[TPSS] In2Al3P5 in R3m, -2% biaxial strain in the (0001) plane: conduction-band effective mass = 0.34 m_0
[MACE-MPA-0 (machine-learned potential)] In2Al4PSb5 in Cm: formation energy from the elements = -0.2 eV per atom
[HSE06] Sr2CoGe in R3m, -1% uniaxial strain parallel to [0001]: calculated band gap E_g = 0.0 eV
[PBEsol] ScGaF6 in R-3: static dielectric constant = 7
[rev-vdW-DF2] FePtSe in P-3m1, lattice parameters set to FeNiSe values: magnetization M = 0.5 μB/atom
[LDA] SrGe2I6 in C2/m, +2% (001) biaxial strain: calculated band gap E_g = 2.1 eV
[mBJ] TlMnF3 in Pm-3m, -2% uniaxial strain along [001]: conduction-band effective mass = 0.52 m_0
[GFN1-xTB (tight binding)] InB3N4 in Cm (remark: doubtful: it relaxed to a cell whose proportions differ from the given one's by over 8%; without LO-TO splitting): ω_max(Γ) = 1235 cm⁻¹
[LDA] BaSrZr2O6 in Pmma, Pmma order with 33% unlike pairs (remark: doubtful: it includes the strain energy of another functional's geometry): energy relative to the Imm2 ordering = -0.425 meV/atom
[MACE-MPA-0+D3(BJ) (machine-learned potential)] AsSe in P21/c, -1% uniaxial strain parallel to [010]: ΔE vs. the undeformed cell = 0.171 meV/atom, stress along the uniaxial loading direction (positive for tension) = -0.207 GPa
[r²SCAN+SOC] Sr2Ni6Sn in C2/m, -1% uniaxial strain along [100]: density of states within about 0.2 eV of the Fermi energy = 0.840 states/eV per atom
[N12] ScAl4N5 in Imm2 (remark: doubtful): hole effective mass (harmonic mean over directions) = 1.536 m_0
[PBEsol] Cs2ReF2I4 in I4/mmm: largest atomic spin magnetic moment = 2.330 Bohr magnetons
[HSE06] Ti3NbAl8 in Cm (remark: doubtful: it includes the strain energy of another functional's geometry): formation energy from the elements = -0.5 eV per atom
[CHGNet 0.3.0+D3(BJ) (machine-learned potential)] MgZnSSe in R3m, +2% biaxial strain in the (10-10) plane, other dimensions held: ΔE vs. the undeformed cell = 5.913 meV/atom, direction-averaged in-plane stress σ_ip (positive for tension) = 2.076 GPa
[HSE06+D3(BJ)] Mo3VS8 in P-6m2, -1.5% (0001) biaxial strain: magnetization M = 0.1 μB/atom
[PBEsol+DMFT] MgHfNi4 in F-43m: calculated band gap E_g = 0.0 eV
[PBEsol] L12 Fe3Al in Pm-3m: atomic volume = 12 Å³ per atom
[PBEsol] Co5Pt4 in I4/mmm: power reflection coefficient at 589 nm = 71.68 %, refractive index at 589 nm = 2.549, refractive index at 193 nm = 1.313, imaginary part of the refractive index at 193 nm = 1.599
[PBEsol+SOC] CuCrS2 in P63/mmc: conduction-band effective mass = 0.73 m_0
[HSE06] Cs2CuAsCl6 in Fm-3m: calculated direct band gap = 2.887 eV
[PBEsol] RuPt2Ni2Al5 in P4mm: formation energy from the elements = -0.8 eV per atom
[r2SCAN] InAl4P2As3 in I-4m2: elastic stiffness constant C13 = 57.79 GPa, elastic stiffness constant C33 = 115.2 GPa, elastic stiffness constant C44 = 54.78 GPa, VRH Poisson's ratio = 0.266, H_V (empirical estimate) = 6.492 GPa, polycrystalline longitudinal sound velocity = 6.040 km/s
[PBEsol] Sc3Ga in Pm-3m: density of states within about 0.2 eV of the Fermi energy = 1.542 states/eV per atom, mean Fermi speed = 2.034 10⁵ m/s, isotropic shear modulus μ (Hill approximation) = 40.96 GPa, Young's modulus (Voigt–Reuss–Hill average) = 102.7 GPa, elastic stiffness constant C11 = 112.8 GPa, elastic stiffness constant C12 = 47.69 GPa